DFT results

Q: What does PBEsol give for Nb2Sn3Pb (Fdd2)?
A: The bulk modulus is 104 GPa.

Q: What does PBEsol give for Cd<sub>5</sub>HgSe<sub>6</sub> (P31m, No. 157)?
A: The bulk modulus is 52 GPa.

Q: What does SevenNet-l3i5 (machine-learned potential) give for Rh<sub>2</sub>Co<sub>5</sub> (R-3m, No. 166)?
A: The bulk modulus is 244 GPa.

Task: estimate the PBEsol result for TiNbMnRu (P4mm, No. 99).
Answer: bulk modulus 233 GPa

Task: estimate the SevenNet-0+D3(BJ) (machine-learned potential) result for Ba<sub>4</sub>Zn<sub>3</sub>CdO<sub>4</sub>S<sub>4</sub> (Cm, No. 8).
Answer: bulk modulus 58 GPa

Q: What does revPBE0 give for Cs2MgBr3Cl (Immm)?
A: The bulk modulus is 12 GPa.

Q: What does Stillinger-Weber (force field) give for CdHg<sub>4</sub>SSe<sub>4</sub> (Imm2, No. 44)?
A: The bulk modulus is 55 GPa.

Task: estimate the PET-OMat-S (machine-learned potential) result for Co<sub>2</sub>AgSn<sub>4</sub> (R-3m, No. 166).
Answer: bulk modulus 81 GPa

Task: estimate the PET-OMAD-S (machine-learned potential) result for La<sub>3</sub>Mo<sub>2</sub>WN<sub>6</sub> (C2/m, No. 12).
Answer: bulk modulus 128 GPa

Q: What does PBEsol give for W<sub>2</sub>Ir<sub>3</sub>Co<sub>3</sub> (P-6m2, No. 187)?
A: The bulk modulus is 338 GPa.

Task: estimate the PET-MAD-S 1.6 (machine-learned potential) result for LuSi (P21/m).
Answer: bulk modulus 92 GPa

Q: What does SevenNet-l3i5 (machine-learned potential) give for SrGeS<sub>3</sub> (Pm-3m, No. 221)?
A: The bulk modulus is 62 GPa.

Q: What does PBEsol give for Sc3Pt2Ag3 (P-62m)?
A: The bulk modulus is 111 GPa.

Q: What does HSE06 give for TaIrNi4 (F-43m)?
A: The bulk modulus is 275 GPa.

Task: estimate the MEAM (force field) result for FeCo<sub>4</sub> (R-3m, No. 166).
Answer: bulk modulus 210 GPa

Q: What does PET-OMat-S (machine-learned potential) give for TaVSi (Pnma)?
A: The bulk modulus is 198 GPa.

Task: estimate the r2SCAN result for ScRuCo2C (P4/mmm).
Answer: bulk modulus 202 GPa

Task: estimate the PET-OMat-S (machine-learned potential) result for Co2Ga3Sn (Fmm2).
Answer: bulk modulus 94 GPa

Q: What does PET-OMAD-S (machine-learned potential) give for BaMoSbO<sub>6</sub> (P312, No. 149)?
A: The bulk modulus is 76 GPa.

Q: What does r2SCAN give for Cd<sub>2</sub>Sn<sub>2</sub>P<sub>3</sub>As (C2, No. 5)?
A: The bulk modulus is 63 GPa.

Task: estimate the PBEsol result for Co<sub>3</sub>PtAl<sub>4</sub> (R3, No. 146).
Answer: bulk modulus 176 GPa

Q: What does PBEsol give for MoIr<sub>4</sub>Cu<sub>3</sub>Al<sub>4</sub> (C2, No. 5)?
A: The bulk modulus is 212 GPa.

Task: estimate the PBEsol result for BaPtTeO<sub>6</sub> (P312, No. 149).
Answer: bulk modulus 101 GPa

Task: estimate the PET-OMAD-S (machine-learned potential) result for HfGe6C7 (Imm2).
Answer: bulk modulus 169 GPa